Computed values

tungsten mononitride (10-10) surface [P6₃mc, hexagonal], 5.1-Å-thick slab; PBE; electron work function 4.91 eV; vs measured: WN (phase not stated): work function = 5 eV (capacitor top electrode material)
CoNiSi₄ (11-20) surface [R-3m, rhombohedral], 7.5-Å-thick slab; PBEsol; electron work function 5.04 eV
iron tetraboride (0 1 0) surface [Pnnm, orthorhombic], 10.5-Å-thick slab; PBE (remark: doubtful); electron work function 5.77 eV
CoNi₄Al₅ (1 1 0) surface [P4/mmm, tetragonal], 8.0-Å-thick slab; PBEsol; electron work function 4.81 eV
rock salt hafnium carbide (1 1 0) surface [Fm-3m, cubic], 8.1-Å-thick slab; LDA; electron work function 4.02 eV; vs measured: HfC (Fm-3m): work function = 3.4 eV
vanadium monoboride, thin (001)-oriented layer, around 9 angstroms thick, outermost vanadium swapped out for nickel; r2SCAN; electron work function 5.27 eV
Mo3TlTe3 [P63/m], (0001) surface, 11.4 Å film; PBEsol; electron work function 4.59 eV
W2MoSi6 [C222], (001) surface, 19.9 Å film; r2SCAN; electron work function 4.24 eV
ordered NiGe₀.₅Si₀.₅, thin (100)-oriented layer, around 9 angstroms thick, outermost germanium swapped out for vanadium; PBE; electron work function 4.24 eV
TiRuSi, thin (001)-oriented layer, slab thickness of about 7 Å, indexed in the ordered cell, Si atoms nearest the surface replaced with Pt; PBE; electron work function 4.30 eV
NiFe (1 0 0) surface [C2/m, monoclinic], 8.2-Å-thick slab; PBE; electron work function 4.89 eV
FeCoNi (0 1 0) surface [Imm2, orthorhombic], 7.0-Å-thick slab; PBE; electron work function 4.22 eV
B2 TiRu (1 1 0) surface, 4.4-Å-thick slab; r2SCAN; electron work function 4.44 eV
zirconium nitride (10-10) surface [P6₃/mmc, hexagonal], 5.5-Å-thick slab; PBE+rVV10L; electron work function 3.88 eV; vs measured: ZrN (Fm-3m): work function = 3.9 eV
CoNiB₂ (1 0 0) surface [Pmn2₁, orthorhombic], 5.9-Å-thick slab; LDA; electron work function 5.47 eV
NaCl-type cadmium selenide (0 0 1) surface, 11.5-Å-thick slab; PBEsol+D3(BJ); electron work function 5.21 eV
B20 nickel monosilicide (0 0 1) surface, 6.7-Å-thick slab; r2SCAN; electron work function 4.66 eV; vs measured: NiSi (Pnma): work function = 4.82 eV
Ti2CN [P4/mmm], (110) surface, 10.6 Å film; PBE; electron work function 3.40 eV
MnZn (1 1 0) surface [Pm-3m, cubic], 10.4-Å-thick slab; LDA; electron work function 4.75 eV
NiTi₂, thin (111)-oriented layer, ~10 Å thick; WC; electron work function 3.00 eV
GeSiC (11-20) surface [P3m1, trigonal], 4.9-Å-thick slab; PBEsol; electron work function 4.90 eV
Ru₂B₃ (10-10) surface [P6₃/mmc, hexagonal], 7.5-Å-thick slab; PBEsol; electron work function 5.14 eV
HfTiN (0 1 0) surface [Cmmm, orthorhombic], 15.1-Å-thick slab; PBE; electron work function 3.57 eV
Au₂Cu (0001) surface [P-3m1, trigonal], 13.2-Å-thick slab; LDA; electron work function 5.24 eV
tin monoxide, fluorine substitutional on oxygen (FO) in a sheet, F doping level: 25%; r2SCAN; electron work function 3.03 eV
PtCuAl₄ (1 1 0) surface [Cmme, orthorhombic], 6.7-Å-thick slab; PBE; electron work function 4.43 eV
Ge2SiC3 [Cm], (010) surface, 8.0 Å film; SCAN; electron work function 4.73 eV
NiCu2Al4 [R3m], (11-20) surface, 5.5 Å film; r2SCAN+rVV10; electron work function 4.38 eV
HfZrN (1 0 0) surface [Pmn2₁, orthorhombic], 6.6-Å-thick slab; LDA; electron work function 2.92 eV
CoFe [Imma], (001) surface, 7.9 Å film; PBE; electron work function 4.66 eV
ordered Si₁.₅Sn₀.₅C (11-20) surface [P3m1, trigonal], 7.0-Å-thick slab; r2SCAN; electron work function 4.43 eV
manganese aluminum germanide, thin (100)-oriented layer, around 8 angstroms thick, outermost manganese swapped out for hafnium; r2SCAN; electron work function 3.47 eV